Ag₂HgGeSe₂S₂ [C2], Pb incorporated on the Se sublattice (Pb_{Se})
functional: the study of a defect (r2SCAN+rVV10, against HSE06's band edges)
defect's formation energy in mid-gap, under the growth that favours it: 1.66 eV

Pb₃Zn₃V₂TeO₁₄ [P321]
functional: r2SCAN meta-GGA
bulk modulus: 64 GPa

CdZn3S4 [I-42m], (102) surface
functional: r2SCAN meta-GGA
adsorption energy of whole H2 in r2SCAN: -0.08 eV

Th₂Tl [I4/mcm]
functional: r2SCAN meta-GGA
density: 11.84 g/cm³
energy above competing phases: 3 meV/atom
cohesive energy: 4.82 eV/atom
states at Fermi level: 0.84 per eV per atom

Sc₂GeTe [R3̄m], (101̄4) slab
functional: r2SCAN meta-GGA
surface energy: 0.7 J/m²

Ti₃Co₅ [Cmmm]
functional: r2SCAN meta-GGA
bulk modulus: 172 GPa

La₅Si₃ [C2/m], (001) slab
functional: r2SCAN meta-GGA
surface energy: 0.9 J/m²

Nb5Si3 [I4/mcm], dilute Mn solute
functional: r2SCAN meta-GGA
heat of solution of Mn: -0.30 eV
heat of solution of Mn at saturation: 0.20 eV
change of volume by one atom of Mn: -4.8 Å³

HoSbTe₃ [R3m]
functional: HSE06 hybrid DFT
remark: 4f levels left out
calculated band gap: 1.1 eV

L10 MnPd [P4/mmm], (101) slab
functional: RPBE
remark: on (101), next to Mn and Pd
energy of H2's fragments side by side in RPBE: -0.11 eV

L1₀-ordered AgAu
functional: r2SCAN meta-GGA
calculated band gap: 0.0 eV

La4CoCu3 [Pmm2]
functional: r2SCAN+rVV10
largest atomic moment: 1.17 μB
magnetisation: 0.02 T
size of the spin polarisation at Fermi level: 3 %
lead of parallel spins over the best other order: -9 meV per magnetic atom

TlAsO₂ [Cc]
functional: r2SCAN meta-GGA
holes' distance to the next band at their edge: 0.57 eV

Ca₃Bi₂Te₆ [R3̄m]
functional: HSE06 hybrid DFT
remark: without spin-orbit coupling
calculated band gap: 1.2 eV

TlSrVO₄ [P2₁2₁2₁]
functional: HSE06 with spin-orbit coupling where it matters, at 300 K
density-of-states mass of the electrons in HSE06: 2.29 mₑ

ZnSnSbP [Cc]
functional: r2SCAN+rVV10
shear modulus: 34 GPa
Young's modulus: 87 GPa